DFT results

| formula | symmetry | theory | result |
|---|---|---|---|
| TlYCu2F8 | I422 | r2SCAN+U | Cu NQCC (absolute value) 88.1 MHz; highest NQR transition frequency for Cu 44.1 MHz; EFG tensor eigenvalue V<sub>zz</sub> for F 9.29 ×10²¹ V/m²; asymmetry parameter of the electric field gradient at F 0.35 |
| K<sub>2</sub>PbSc<sub>2</sub>O<sub>6</sub> | C2/m, no. 12 | DFT-r2SCAN | EFG tensor eigenvalue V<sub>zz</sub> for Sc 2.94 ×10²¹ V/m²; asymmetry parameter of the electric field gradient at Sc 0.09; Sc NQCC (absolute value) 15.6 MHz; highest NQR transition frequency for Sc 3.35 MHz |
| Mn<sub>3</sub>Fe | Cmcm, no. 63 | r2SCAN + SOC | spin contribution to the magnetization 1.14 T |
| Ca<sub>3</sub>BiN | P6<sub>3</sub>/mmc, no. 194 | r2SCAN+rVV10 | electron eff. mass (ab plane) 0.31 m0; electron effective mass along [001] 0.10 m0 |